{"compound": "orthorhombic VMo₂TaS₈", "space_group": "No. 25", "system": "tungsten dopant on a molybdenum site (site 2 of 2), substitution level 1/4", "method": "r2SCAN+rVV10", "substitutional energy [eV]": 0.22}
{"compound": "tetragonal Zr₄TiIn₃(100) surface", "space_group": "No. 139", "system": "6.5-Å-thick slab", "method": "DFT-PBEsol", "surface energy σ [J m-2]": 1.60}
{"compound": "tetragonal Ac₃O₄I", "space_group": "No. 123", "system": "neutral xenon interstitial defect, vs. pure elements, 32 atoms/cell", "method": "SevenNet-0 (machine-learned potential)", "E_form [eV]": 3.41}
{"compound": "GaTaO4", "space_group": "I41md", "system": "W substituting for Ta, 1 in 8", "method": "DFT-HSE06", "remark": "doubtful: the result may have an error that comes from the set-up or the analysis", "maximum atom-resolved spin moment [μB]": 0.530}